Calculated properties

1. triclinic C6F8O4 in P-1, at 6 GPa: HSE06+D3(BJ) calculated band gap 4.36 eV
2. trigonal KAgRuCl6 in P312: r²SCAN (remark: doubtful: the cells may be in different spin or electronic states, so their differences needn't come from the stated change) calculated band gap 0.00 eV
3. monoclinic CF2OS in P21/c, (010) biaxial strain, ε_∥ = -2.25%, ε_⊥ = 0: HSE06+D3 calculated band gap 4.95 eV
4. Ge3SeS5 in R3: HSE06+D3(BJ) calculated band gap 1.24 eV
5. tetragonal CsCuF4 in P4/mmm: LDA calculated band gap 0.00 eV
6. monoclinic Ta2MnSe4 in C2/m, up-up-down spin configuration: PBEsol calculated band gap 0.00 eV
7. FeGe2F6 in P-1, -2% biaxial strain in the (001) plane: HSE06 calculated band gap 3.35 eV
8. beta-MoGe2 in I4/mmm, +1.6% axial strain along [110] at fixed cross-section: LDA calculated band gap 0.00 eV [lab value: unstrained MoGe2 (phase not stated): band gap = 0 eV (metallic, no gap)]
9. rhombohedral Ag7Cu in R-3m, biaxially strained by -3% in the (0001) plane: r²SCAN calculated band gap 0.00 eV
10. orthorhombic Nb5B6 in Cmmm: r²SCAN calculated band gap 0.00 eV
11. orthorhombic Y3Co in Cmcm: N12 calculated band gap 0.00 eV [lab value: Y3Co (Pnma): band gap = 0 eV (a metal, no gap)]
12. orthorhombic MgFe2O3 in Immm, at the lattice parameters of MgCu2O3: N12 calculated band gap 0.00 eV
13. monoclinic Mg3Al2P4 in C2/c: r2SCAN+D3(BJ) calculated band gap 1.65 eV
14. Zr2OsCo in R-3m, -3% biaxial strain in the (110) plane: HSE06 (remark: not the ground state) calculated band gap 0.00 eV
15. tetragonal AlVTa2O8 in I-4: PBEsol+DMFT calculated band gap 1.48 eV
16. TiTaO4 in I-4m2, +1.6% biaxial strain in the (001) plane: LAK calculated band gap 0.00 eV